With rMS-RPBEl, we obtain for Sc₂Te [P6₃/mmc] a N(E) within ~0.2 eV of E_F of 1.813 states/eV per atom.

With AM05, we obtain for SrRhZn [P6̄m2] a N(E) within ~0.2 eV of E_F of 0.349 states/eV per atom and a Fermi-surface average of v_F of 6.790 10⁵ m/s.

Calculations on CaPd₃B [P4mm] (+4.5% shear strain between [001] and [110]) with AM05 yield a N(E) within ~0.2 eV of E_F of 0.389 states/eV per atom, a strain energy per atom of 0.657 meV per atom and a τ_shear of 0.329 GPa.

Calculations on LaRhSiN [P4/nmm] with WC yield a N(E) within ~0.2 eV of E_F of 0.366 states/eV per atom.

With DFT-PBEsol, we obtain for NiSbO2 [C2221] (+1% uniaxial strain along [100]) a N(E) within ~0.2 eV of E_F of 0.192 states/eV per atom, a spin polarization near E_F of -72.35 %, a maximum local spin moment of 0.924 Bohr magnetons, a strain energy per atom of 0.370 meV per atom and a longitudinal stress in uniaxial tension (+) or compression (−) of 0.897 GPa.

Calculations on Ca₂PdAu [Fm3̄m] (+1% biaxial strain in the (110) plane) with WC yield a N(E) within ~0.2 eV of E_F of 0.462 states/eV per atom and a Fermi-surface average of v_F of 6.865 10⁵ m/s.

With DFT-r2SCAN, we obtain for Sc3SiTe2 [Immm] a N(E) within ~0.2 eV of E_F of 0.398 states/eV per atom.

With LAK, we obtain for LiIn₂BiS₂ [I4̄m2] a N(E) within ~0.2 eV of E_F of 0.128 states/eV per atom.

Calculations on Hf₃S₂Se₃Te [P3m1] (-1.6% biaxial strain in the (0001) plane) with TASK yield a N(E) within ~0.2 eV of E_F of 0.137 states/eV per atom.

With DFT-PBEsol, we obtain for NiCo₂Cd₃ [P4/mmm] (on the lattice of NiCo2Al3) a N(E) within ~0.2 eV of E_F of 0.955 states/eV per atom, a spin polarization near E_F of -38.18 % and a maximum local spin moment of 0.219 Bohr magnetons.

Calculations on Cu₂HgPbS₄ [I4̄2m] with WC yield a N(E) within ~0.2 eV of E_F of 0.290 states/eV per atom.

Calculations on Zr₂NbN₃ [P3̄m1] with LAK yield a N(E) within ~0.2 eV of E_F of 0.347 states/eV per atom.

Calculations on ScWB₂ [Amm2] with N12 yield a N(E) within ~0.2 eV of E_F of 0.351 states/eV per atom and a Fermi-surface average of v_F of 4.700 10⁵ m/s.

Calculations on Heusler Rh₂CuSn [Fm3̄m] with DFT-PBEsol yield a N(E) within ~0.2 eV of E_F of 0.399 states/eV per atom, a Fermi-surface average of v_F of 5.160 10⁵ m/s, a G_VRH of 72.31 GPa, a Hill Young's modulus E_H of 194.1 GPa, a second-order elastic constant C11 of 254.4 GPa and a second-order elastic constant C12 of 180.0 GPa.

Calculations on YZn4Ag [F-43m] with DFT-PBEsol yield a N(E) within ~0.2 eV of E_F of 0.531 states/eV per atom, a Drude plasma energy ħω_p averaged over directions of 5.274 eV and a product of resistivity and electron mean free path, averaged over directions of 10.96 10⁻¹⁶ Ω m².

With DFT-r2SCAN, we obtain for Nb₂GaC [R3m] a N(E) within ~0.2 eV of E_F of 0.379 states/eV per atom, a Fermi-surface average of v_F of 4.983 10⁵ m/s, a Drude plasma energy ħω_p averaged over directions of 4.712 eV, a Drude plasma frequency for light polarized in the basal plane of 5.507 eV, a c-axis Drude plasma frequency of 2.437 eV and a product of resistivity and electron mean free path, averaged over directions of 13.02 10⁻¹⁶ Ω m².

With DFT (LDA), we obtain for AuInSb2 [P4mm] a N(E) within ~0.2 eV of E_F of 0.477 states/eV per atom.

With DFT-PBEsol, we obtain for Ti4N2AsSb [P-6m2] a N(E) within ~0.2 eV of E_F of 0.507 states/eV per atom, a G_VRH of 81.65 GPa, a Hill Young's modulus E_H of 211.8 GPa, a second-order elastic constant C11 of 257.7 GPa, a second-order elastic constant C12 of 147.4 GPa and a second-order elastic constant C13 of 118.7 GPa.

With DFT-r2SCAN, we obtain for Ta₅In₃ [Cmmm] a N(E) within ~0.2 eV of E_F of 0.523 states/eV per atom.

With DFT (LDA), we obtain for LaYSb₂B₂N₂ [P4mm] a N(E) within ~0.2 eV of E_F of 0.397 states/eV per atom.

Calculations on TaVPt6 [Cmmm] (+0.8% biaxial strain in the (001) plane) with r2SCAN+D3(BJ) yield a N(E) within ~0.2 eV of E_F of 0.555 states/eV per atom, a spin polarization near E_F of 28.64 %, a maximum local spin moment of 1.505 Bohr magnetons, a strain energy per atom of 3.182 meV per atom and an average of the two in-plane principal stresses (tension taken as positive) of 4.191 GPa.

Calculations on Hf₂CS [R3m] with OFR2 yield a N(E) within ~0.2 eV of E_F of 0.109 states/eV per atom.

Calculations on BaPt4In [F-43m] with DFT-r2SCAN yield a N(E) within ~0.2 eV of E_F of 0.296 states/eV per atom.

With optB88-vdW, we obtain for WB₂ [R3̄m] a N(E) within ~0.2 eV of E_F of 0.304 states/eV per atom.

Calculations on Ag₂CuIn [P4/mmm] with DFT-HSE06 yield a N(E) within ~0.2 eV of E_F of 0.228 states/eV per atom and a Fermi-surface average of v_F of 14.35 10⁵ m/s.

Calculations on TiCo₃B [Pm3̄m] with HISS (remark: doubtful: the average over energy may be far from the value at the Fermi level itself, and can even change the other way) yield a N(E) within ~0.2 eV of E_F of 0.098 states/eV per atom.

Calculations on Cs₂AuCdI [P4/nmm] (at 8 GPa) with rMS-RPBEl yield a N(E) within ~0.2 eV of E_F of 0.176 states/eV per atom.

Calculations on Ti₂Se [P6₃/mmc] (on the lattice of Hf2Se) with DFT (LDA) yield a N(E) within ~0.2 eV of E_F of 0.792 states/eV per atom.

Calculations on BaCd3Te4 [P4/mmm] (on the lattice of BaCa3Te4) with rev-vdW-DF2 yield a N(E) within ~0.2 eV of E_F of 0.471 states/eV per atom.

With DFT-HSE06, we obtain for ScHfPtPd [F4̄3m] a N(E) within ~0.2 eV of E_F of 0.578 states/eV per atom and a Fermi-surface average of v_F of 6.145 10⁵ m/s.

Calculations on MoHfFeAl [P4mm] with DFT-PBEsol yield a N(E) within ~0.2 eV of E_F of 0.984 states/eV per atom, a Fermi-surface average of v_F of 2.310 10⁵ m/s, a spin polarization near E_F of 34.24 % and a maximum local spin moment of 0.810 Bohr magnetons.

Calculations on BaRuRhP₂ [I4̄m2] with TPSS yield a N(E) within ~0.2 eV of E_F of 0.391 states/eV per atom.